| compound | system | theory | result |
|---|---|---|---|
| Al(CH3)2Cl···H pre-reaction complex for gas-phase abstraction leading to Al(CH2)(CH3)Cl + H2 | doublet | ωB97X-D3(BJ) | C-H distance (bond that the reaction breaks) 1.09 Å; C-H Mayer bond order (bond that the reaction breaks) 0.95; H-H distance (bond that the reaction forms) 2.97 Å; H-H Mayer bond order (bond that the reaction forms) 0.00 |
| reactant complex of the gas-phase abstraction Rh(EtCp)(chd) + H → Rh(cyclo[C(CHCH3)CHCHCHCH])(chd) + H2 | doublet; chd: 1,3-cyclohexadiene | ωB97X-D3(BJ) | C-H distance (bond that the reaction breaks) 1.10 Å; C-H Mayer bond order (bond that the reaction breaks) 0.94; H-H distance (bond that the reaction forms) 3.16 Å; H-H Mayer bond order (bond that the reaction forms) 0.00 |
| gas-phase oxidative addition Ir(EtCp) + CH4 → IrH(EtCp)(CH3) | - | ωB97X-D3(BJ) | C-H distance (broken bond, in the product) 2.48 Å; C-H Mayer bond order (broken bond, in the product) 0.03; Ir-C distance (new bond in the product) 2.05 Å; Ir-C Mayer bond order (new bond in the product) 0.97; Ir-H distance (new bond in the product) 1.61 Å; Ir-H Mayer bond order (new bond in the product) 0.95 |
| abstraction reaction SiH(CH3)3 + OH → SiH(CH2)(CH3)2 + H2O in the gas phase | - | ωB97X-D3(BJ) | C-H distance (reacting bond in the first reactant) 1.10 Å; C-H Mayer bond order (reacting bond in the first reactant) 0.93; Hirshfeld charge on the C at the reaction site in the first reactant -0.24 e |
| the transition state of the gas-phase abstraction Ru(chd)(CO)3 + NH2 → Ru(cyclo[CH2CHCHCHCHCH])(CO)3 + NH3 | doublet path; chd: 1,3-cyclohexadiene | ωB97X-D3(BJ) | C-H distance (breaking bond) 1.25 Å; C-H Mayer bond order (breaking bond) 0.60; N-H distance (forming bond) 1.38 Å; N-H Mayer bond order (forming bond) 0.45 |
| gas-phase abstraction Pt(MeCp)(CH3)3 + OH → Pt(MeCp)(CH2)(CH3)2 + H2O | - | ωB97X-D3(BJ) | C-H distance (reacting bond in the first reactant) 1.10 Å; C-H Mayer bond order (reacting bond in the first reactant) 0.96; Hirshfeld charge on the Pt in the first reactant 0.49 e; Hirshfeld charge on the C at the reaction site in the first reactant -0.22 e |
| product complex of the gas-phase abstraction Ru(CH2CHCHCH2)(PhEt) + OH → Ru(cyclo[C(CHCH3)CHCHCHCHCH])(CH2CHCHCH2) + H2O | doublet; PhEt: ethylbenzene | ωB97X-D3(BJ) | C-H distance (bond that the reaction breaks) 3.69 Å; C-H Mayer bond order (bond that the reaction breaks) 0.00; O-H distance (bond that the reaction forms) 0.98 Å; O-H Mayer bond order (bond that the reaction forms) 0.95 |
| transition state of the gas-phase abstraction Ru(cymene)(tmm) + OH → Ru(cyclo[C(C(CH3)2)CHCHC(CH3)CHCH])(tmm) + H2O | doublet path; cymene: p-cymene, tmm: trimethylenemethane | ωB97X-D3(BJ) | C-H distance (breaking bond) 1.39 Å; C-H Mayer bond order (breaking bond) 0.46; O-H distance (forming bond) 1.26 Å; O-H Mayer bond order (forming bond) 0.45 |